Computed values

rhombohedral CsLi2Bi (R-3m, rhombohedral) by r2SCAN+rVV10 → shear modulus μ 6 GPa, modulus of elasticity 15 GPa
orthorhombic Y7Rh2Te2 (Imm2, orthorhombic), (010) surface by r2SCAN meta-GGA → E_surf 0.86 J/m²
tetragonal Ir3PtP2 (I41md, tetragonal) by DFT (PBEsol) → V/N 14.3 Å3/atom
tetragonal NiGa2O4 (P4122, tetragonal) by r2SCAN+U → shear modulus μ 93 GPa, modulus of elasticity 244 GPa
Sr8Bi2Te5 (I4/mmm) by r2SCAN+rVV10 → calculated energy gap 0.00 eV
tetragonal Mn4BAs2 (I4/mcm, tetragonal) by r2SCAN meta-GGA → bulk modulus 46 GPa
monoclinic Cs3Bi2(PO4)3 (C2/c, monoclinic) by r2SCAN meta-GGA → V/N 16.6 Å3/atom
monoclinic Li17GdTa18CO35 (Cm, monoclinic) by HSE06 hybrid DFT → calculated energy gap 2.27 eV
monoclinic Sr2La2Mg2TaSbO12 (P21, monoclinic), (010) surface by r2SCAN meta-GGA → E_surf 1.49 J/m²
monoclinic Ag3Au6Zn (P21/m, monoclinic), (11-3) surface by r2SCAN meta-GGA → work function 4.85 eV
hexagonal Ga2S3 (P63cm, hexagonal) by r2SCAN+rVV10 → ΔHf -0.78 eV/atom [lab value: Ga2S3 (Cc): formation enthalpy -122.8 kcal/mol (298 K)]
rhombohedral InGaI3 (R-3, rhombohedral) by r2SCAN+rVV10 → ρ_calc 4.66 g cm⁻³, E_hull (compound itself excluded from the hull) 30 meV atom⁻¹, cohesive energy Ec 2.52 eV/atom